Simulation summary

Within HSE06, tetragonal CsAgF3 in I4/mcm, #140 is found to have a calculated bandgap energy of 1.98 eV.

tetragonal CrCoIrPdPtZn3 in P4/nmm, #129 was studied in r²SCAN, where its mass density equals 12.30 g/cm^3, its energy relative to competing phases equals 81 meV/atom, its cohesive energy equals 4.01 eV/atom and its electronic density of states at the Fermi level N(EF) equals 0.46 per eV per atom.